compound	case	theory	remark	result
a-InGaZnO (In:Ga:Zn = 10:1:1)	O atom (bonded to 3 In and 1 Zn at 1.93 to 2.21 Å), defect-free, quenched sample 2	r2SCAN	such values missed their lab check; a learned potential made the glass	quadrupole coupling C_Q of ¹⁷O -2.08 MHz; field-gradient asymmetry η 0.23
low-density non-crystalline InGaZnO<sub>4</sub> (mass density 4.75 g/cm³)	O atom (bonded to 1 In, 1 Ga and 1 Zn at 1.82 to 2.07 Å) (the higher in coupling of 2 such), defect-free, quenched sample 6	r2SCAN with semicore states	such values missed their lab check; a learned potential made the glass	quadrupole coupling C_Q of ¹⁷O 5.48 MHz
amorphous In-Zn-O with In:Zn = 1:2	O atom (neighbours Zn at 1.90 Å (which has 4 O), Zn at 1.91 Å (4 O), Zn at 1.93 Å (3 O); 3.62 Å from the defect) at an O vacancy holding one H (charge -1; as H on metal; the missing O was bonded to 1 In and 3 Zn; nearest metals In at 1.9 Å, Zn at 1.9 Å, Zn at 2.3 Å, Zn at 2.4 Å and Zn at 3.6 Å)	HSE06 on r2SCAN geometries	such values missed their lab check; a learned potential made the glass; it may ionize in a larger cell; metals trap two of the electrons, and in HSE06 such forms are almost never as stable as charge +1	quadrupole coupling C_Q of ¹⁷O 5.10 MHz; field-gradient asymmetry η 0.46
a-InGaZnO (In:Ga:Zn = 2:2:1)	O atom (bonded to 2 Ga and 1 Zn; 2.84 Å from the defect) at interstitial H (charge -1; as H on metal; nearest metals In at 1.9 Å, In at 2.0 Å, Ga at 2.6 Å, Ga at 3.1 Å and In at 3.1 Å)	LAK on r2SCAN geometries	such values missed their lab check; a learned potential made the glass; usually not the lowest form at this charge	quadrupole coupling C_Q of ¹⁷O 4.80 MHz
amorphous In-Zn-O with In:Zn = 2:1	O atom (bonded to 1 In and 3 Zn; 3.99 Å from the defect) at interstitial H (charge -1; as a hydroxyl; nearest metals In at 2.6 Å, Zn at 2.7 Å, In at 2.7 Å, In at 2.7 Å and Zn at 2.8 Å)	HSE06 on r2SCAN geometries	such values missed their lab check; a learned potential made the glass; it may ionize in a larger cell; metals trap two of the electrons, and in HSE06 such forms are almost never as stable as charge +1; the sign means little, as η is near 1	quadrupole coupling C_Q of ¹⁷O -1.11 MHz
a-InGaZnO (In:Ga:Zn = 4:2:3)	O atom (bonded to 1 In and 2 Ga; 2.94 Å from the defect) at an O vacancy (charge 0; the missing O was bonded to 1 In, 1 Ga and 1 Zn; nearest metals In at 1.4 Å, Zn at 1.9 Å, Zn at 2.7 Å, Ga at 3.1 Å and In at 3.4 Å)	r2SCAN	such values missed their lab check; a learned potential made the glass	quadrupole coupling C_Q of ¹⁷O 4.73 MHz; field-gradient asymmetry η 0.27
a-InGaZnO (In:Ga:Zn = 2:3:1)	O atom (bonded to 3 In; 3.50 Å from the defect) at an O vacancy (charge 0; the missing O was bonded to 1 In and 3 Ga; nearest metals In at 1.8 Å, Ga at 2.0 Å, Ga at 2.3 Å, Ga at 2.3 Å and Zn at 3.5 Å)	r2SCAN	such values missed their lab check; a learned potential made the glass; the sign means little, as η is near 1	quadrupole coupling C_Q of ¹⁷O 5.07 MHz; field-gradient asymmetry η 0.92
a-InGaZnO (In:Ga:Zn = 2:1:1)	O atom (bonded to 4 In; 2.78 Å from the defect) at an O vacancy (charge 0; the missing O was bonded to 4 In; nearest metals In at 1.9 Å, In at 2.2 Å, In at 2.6 Å, In at 2.7 Å and Zn at 3.2 Å)	LAK on r2SCAN geometries	such values missed their lab check; a learned potential made the glass	quadrupole coupling C_Q of ¹⁷O -1.72 MHz
amorphous In-Ga-O with In:Ga = 1:1	O atom (bonded to 2 In and 1 Ga; 3.33 Å from the defect) at an O vacancy (charge 0; the missing O was bonded to 2 In and 1 Ga; nearest metals Ga at 1.7 Å, In at 1.9 Å, In at 2.0 Å, Ga at 3.7 Å and In at 3.7 Å)	r2SCAN	such values missed their lab check; a learned potential made the glass; the structure isn't a minimum in HSE06	quadrupole coupling C_Q of ¹⁷O 3.86 MHz; field-gradient asymmetry η 0.55
amorphous In-Ga-Zn oxide (In:Ga:Zn = 1:1:2)	O atom (bonded to 1 In, 1 Ga and 1 Zn at 1.82 to 2.04 Å), defect-free, quenched sample 5	LAK on r2SCAN geometries	such values missed their lab check; a learned potential made the glass	quadrupole coupling C_Q of ¹⁷O 4.88 MHz
a-InGaZnO (In:Ga:Zn = 3:1:2)	O atom (bonded to 1 In, 1 Ga and 2 Zn at 1.90 to 2.17 Å), defect-free, quenched sample 2	r2SCAN	such values missed their lab check; a learned potential made the glass	quadrupole coupling C_Q of ¹⁷O -3.02 MHz; field-gradient asymmetry η 0.48
a-InGaZnO (In:Ga:Zn = 1:2:1)	O atom (bonded to 3 Ga; 2.90 Å from the defect) at an O vacancy (charge +2; the missing O was bonded to 2 Ga and 1 Zn; nearest metals Zn at 2.1 Å, Ga at 2.7 Å, Ga at 2.9 Å, Ga at 3.3 Å and Ga at 3.3 Å)	LAK on r2SCAN geometries	such values missed their lab check; a learned potential made the glass; includes a lasting rearrangement of the glass	quadrupole coupling C_Q of ¹⁷O 4.24 MHz